Compound & Symmetry & Case & Method & Remark & Result \\
\hline
La6CdInC2 & P4/mmm & +2.4% biaxial strain in the (110) plane, other dimensions held & PBE & - & density of states within about 0.2 eV of the Fermi level 0.956 states/eV per atom \\
NbRuCo₂ & P4/mmm & - & PBE & - & density of states within about 0.2 eV of the Fermi level 1.074 states/eV per atom; mean Fermi velocity 3.221 10⁵ m/s; Drude plasma energy (mean over directions) 5.202 eV; Drude plasma energy (in the basal plane) 4.963 eV; Drude plasma energy (along c) 5.650 eV; resistivity times mean free path, ρλ (mean over directions) 6.811 10⁻¹⁶ Ω m² \\
HfTiCN & R3m & - & revPBE & - & density of states within about 0.2 eV of the Fermi level 0.283 states/eV per atom \\
CoCu & P6̄m2 & (101̄0) biaxial strain, ε = -1.6% & PBE & - & density of states within about 0.2 eV of the Fermi level 1.003 states/eV per atom; mean Fermi velocity 3.180 10⁵ m/s; spin polarisation near the Fermi level -66.31 %; largest spin moment on one atom 1.586 μB; energy relative to the unstrained cell 5.622 meV/atom; mean in-plane stress, positive in tension -4.732 GPa \\
Bi₂Se₃ & Immm & - & revPBE+D3(BJ) & doubtful & density of states within about 0.2 eV of the Fermi level 0.560 states/eV per atom \\
HfPdSe4 & P2/m & on the lattice of HfPdTe4 & PBEsol & - & density of states within about 0.2 eV of the Fermi level 0.272 states/eV per atom \\
VN & P6₃/mmc & - & r2SCAN & - & density of states within about 0.2 eV of the Fermi level 0.323 states/eV per atom; mean Fermi velocity 2.824 10⁵ m/s \\
Pd₃AgAuIn & P3m1 & - & LDA & - & density of states within about 0.2 eV of the Fermi level 0.349 states/eV per atom \\